We ran hybrid DFT (HSE06) on (Zn, Hf)-codoped w-GaN with Zn on 25% and Hf on 25% of cation sites (stress-free, one quasi-random Ga24Zn12Hf12N48 cell) (remark: not checked against measurements) and found that its electromechanical coupling coefficient k_t² is 17.7 %.